Q: What does r2SCAN meta-GGA give for the (110) surface of antifluorite magnesium plumbide (9.8 Å film)?
A: The electron affinity is 3.6 eV.

Q: What does PBE+D3(BJ) give for the (112̄0) surface of trigonal Ga₂AlPAs₂ (P3m1) (8.0 Å film)?
A: The electron affinity is 3.9 eV.

Task: estimate the DFT (PBEsol) result for the (010) surface of monoclinic TiSiN₂O (Cc) (11.6 Å film).
Answer: electron affinity 3.4 eV

Task: estimate the PBE+D3 result for the (112̄0) surface of trigonal Hg₂SSe (P3m1) (4.3 Å film).
Answer: electron affinity 4.0 eV

Q: What does HSE06 hybrid DFT give for a sheet of trigonal HfSSe (P3m1) (3 layers) (remark: doubtful)?
A: The electron affinity is 4.9 eV.

Q: What does DFT (PBEsol) give for the (001) surface of ZnWO4 (P2/c) (10.0 Å film)?
A: The electron affinity is 4.8 eV.

Q: What does HSE06 hybrid DFT give for the (001) surface of monoclinic hafnium titanate (HfTiO₄) (P2/c) (10.1 Å film)?
A: The electron affinity is 3.2 eV.

Q: What does HSE06 hybrid DFT give for the (100) surface of orthorhombic B₃NP₂ (Imm2) (7.5 Å film)?
A: The electron affinity is 4.3 eV.